1. Co6Ge6Tb (space group No. 191): PBE ΔH_f -0.34 eV per atom
2. Re3P (space group I-42m): PBE (remark: doubtful: it includes the strain energy of another functional's geometry) ΔH_f -0.02 eV per atom
3. Nb3S8V3 (space group No. 6): MACE-MPA-0 (machine-learned potential) ΔH_f -1.02 eV per atom
4. Ag2CuAl (space group P3m1): PBE ΔH_f -0.04 eV per atom